Calculated properties

[r²SCAN+rVV10] β-Si3N4(0001) with surface group densities of 6.0 nm⁻² (OH) and 6.0 nm⁻² (NH), MoCl5 adsorbed, in-plane cell area 1.50 nm² (remark: includes a surface proton's move; the slab has a lower form): shortest distance from the molecule's Mo to the surface's O = 1.87 Å, shortest distance from the molecule's Cl to the surface's H = 2.06 Å, elongation of the molecule's most stretched Mo-Cl bond on adsorption = 7 %, net Bader charge of the adsorbed molecule = -0.38 e
[r²SCAN+rVV10] amorphous Al2O3 surface bearing 7.2 OH groups per nm², MoO2Cl2 adsorbed on a full inhibitor layer of butylamine (bound by BuNH2 + OH* → C4H10N* + H2O; 3.6 per nm²), less one molecule per cell,, in-plane cell area 1.11 nm² (remark: one patch of a glass that a learned potential made; the slab has a lower form): shortest distance from the molecule's Mo to the surface's O = 2.17 Å, shortest distance from the molecule's O to the surface's Al = 1.99 Å, height of the precursor's Mo above the undisturbed layer's top heavy atom = -2.4 Å, net Bader charge of the adsorbed molecule = -0.24 e
[r²SCAN+rVV10] amorphous SiO2 surface bearing 4.1 OH groups per nm², MoO2Cl2 adsorbed on a full inhibitor layer of trimethoxy(phenyl)silane (bound by SiPh(OMe)3 + H* → SiC8H11O2* + CH4O; 2.1 per nm²), less one molecule per cell,, in-plane cell area 1.45 nm² (remark: one patch of a glass that a learned potential made; the reference layer relaxed to a lower form; the slab has a lower form): shortest distance from the molecule's Mo to the surface's O = 2.37 Å, height of the precursor's Mo above the undisturbed layer's top heavy atom = -2.9 Å, net Bader charge of the adsorbed molecule = -0.05 e
[r²SCAN+rVV10] Cu2O(100) with bridging OH at an areal density of 5.6/nm², standing in for copper's native oxide, MoOF4 adsorbed, in-plane cell area 1.43 nm² (remark: an electron probably moves on adsorption): shortest distance from the molecule's Mo to the surface's O = 2.48 Å, shortest distance from the molecule's F to the surface's H = 1.83 Å, elongation of the molecule's most stretched Mo-F bond on adsorption = 6 %, net Bader charge of the adsorbed molecule = -0.77 e